DFT results

Compound, Case, Functional, Remark, "log kb (base 10, backward reaction, s⁻¹) at 250 °C"
"W(110)-(2×1)-O (0.5 ML, threefold hollow sites)", "reaction MoF6 → MoF5* + F*, 1.13 nm² slab cell, gas phase at 10 Pa", transition-state theory on optB88-vdW//r²SCAN+rVV10, r2SCAN+rVV10 missed its lab check on sticking probabilities; other bonds change too, 11.3